Calculated properties

- the 180° domain wall on (21-30) in wurtzite Zn0.917Mg0.083O, an IDB* with a kink every 2½ cells, whose step moves those kinks, one random arrangement of 216 sites: r2SCAN+rVV10 (remark: not checked against measurements) wall energy 204 mJ/m²
- OSG network (SiCOH) of composition Si$_{27}$C$_{18}$O$_{45}$H$_{54}$ with 1.5 silicon atoms per CH3 group, reaction Si-O + H2 → Si-H + H-O of one molecule with one Si-O bond, at one 1.63 Å bond picked for a low product, with the attacked Si bonded to 3 O and 1 C, and the leaving O to 2 Si at an angle of 140° to the bond: r2SCAN on r2SCAN+rVV10 geometries (remark: not checked against measurements; the glass is a bond-switching model) energy of the molecule beside the bond before it reacts (relative to the free gas and the empty glass) -0.03 eV
- ZnO, As-for-O substitution (As$_\text{O}$), charge 0, spin 1/2, about Cs symmetry, nucleus: O with 4 Zn at 1.97 to 1.99 Å, 3.33 Å from the atom with the most spin, mean of 2 alike: HSE principal ¹⁷O hyperfine value (smallest in size) -8.77 MHz, principal ¹⁷O hyperfine value (middle in size) -8.95 MHz, principal ¹⁷O hyperfine value (largest in size) -24.9 MHz, core-polarization part of the isotropic ¹⁷O hyperfine coupling 4.35 MHz
- substitutional P on Al sites at the θ-CuAl$_2$ (101)[010] symmetric tilt boundary, 1.08 solute atoms per nm²: r2SCAN + Landauer transport (remark: this method missed its lab check on pure metals' clean boundaries; a lower structure of the clean boundary exists; may not be converged) specific resistance added to the clean boundary's 0.107 fΩ m², specific resistance 0.775 fΩ m², mean electron reflection probability 43.1 %, Landauer conductance per area 0.5560 ×10¹⁵ S/m²
- a-HfO$_2$-coated a-SiO$_2$, O atom (bonded to 1 Si at 1.61 Å and 1 Ti at 1.88 Å with an angle of 140°; bonded to the added Ti; 0.2 Å into the amorphous SiO2 from the interface) at Ti on Hf's site (charge -1; spin moment 1 μB; at the interface) in a stack: r2SCAN ΔSCF on HSE06 geometries (remark: atoms' shifts narrowly missed their lab check; one small model of the interface; the mean of any spin-split line; includes a wider rearrangement of the stack; includes this model's interface dipole) core-level O 1s binding-energy shift (relative to the mean line inside the amorphous HfO2 without the defect) 0.54 eV
- AlN(10-10), with one NH2 on each top Al and one H on each top N, after adsorbing 6.5 HCl per nm², 0.93 nm² cell: r2SCAN+rVV10 mean Bader charge before the modification (lifted surface N bonded to 2 H of the added atoms) -1.55 e, mean Bader charge after the modification (lifted surface N bonded to 2 H of the added atoms) -1.12 e
- NHN* → N$_2$* + H* on Rh(211): rev-vdW-DF2 (remark: this method missed its lab check; the barrier may be far too high, as the path may not begin at the reactant's lowest pose) activation barrier from the adsorbed reactant 0.88 eV
- wurtzite GaN (P63mc), N on Ga's site, net spin 0 μB at charge +2 and 1 μB at charge +1, in a metastable form at charge +1: DD-r2SCAN + one-dimensional multiphonon theory with HSE06 coupling (remark: a lower electronic state was found; other routes probably dominate; such values missed their lab check badly, and real capture can be far faster) direct multiphonon capture cross-section at 300 K (electron capture at charge +2) 9.2e-22 cm²
- clean Cu(111), reaction Hf(NMe2)4 → C8H23HfN4* + H* (by C-H scission; Hf(NMe2)4 = tetrakis(dimethylamido)hafnium) at a full inhibitor layer of pivalic acid (bound by tBuCOOH → C5H9O2* + ½ H2; 3.4 per nm²), less one molecule per cell,, 1.48 nm² cell: optB88-vdW//r2SCAN+rVV10 (remark: not checked against measurements; the inhibitors move aside, over an unknown barrier) transition-state energy (relative to the separated reactants) -0.30 eV, activation barrier (from the adsorbed state) 1.02 eV
- bare W(110), reaction Mo(PhEt)2 → C16H19Mo* + H* (by C-H scission; Mo(PhEt)2 = bis(ethylbenzene)molybdenum) at a full inhibitor layer of 3-hexyne (bound by hexyne → C6H9* + ½ H2; 3.4 per nm²), less one molecule per cell,, 1.48 nm² cell, gas at 10 Pa: transition-state theory on optB88-vdW//r2SCAN+rVV10 (remark: not checked against measurements; with estimated vibrations) Arrhenius activation energy of the reaction from the adsorbed state (250 °C) 0.66 eV, log10 of the rate constant of the reaction from the adsorbed state in s⁻¹ (250 °C) 5.3, log10 of the reverse rate constant in s⁻¹ (250 °C) 4.3
- In-Ga-Zn oxide (amorphous, 4:1:1 metal atomic ratio), Ga atom (bonded to 5 O at 1.84 to 2.24 Å), defect-free, quenched sample 2: LAK on r2SCAN geometries (remark: such values missed their lab check; a learned potential made the glass) quadrupole coupling C_Q of ⁷¹Ga 16.9 MHz
- vitreous HfO$_2$, reaction Hf-O + NH3 → Hf-NH2 + H-O of one molecule with one Hf-O bond, at one 2.25 Å bond picked as typical, with the attacked Hf bonded to 6 O, and the leaving O to 3 Hf at angles of 106° and 140° to the bond: PBE0-D3(BJ) on r2SCAN+rVV10 geometries (remark: not checked against measurements; a learned potential made the glass; other bonds change too; the search is unsure in glasses with a metal) energy of the molecule beside the bond before it reacts (relative to the free gas and the empty glass) 0.54 eV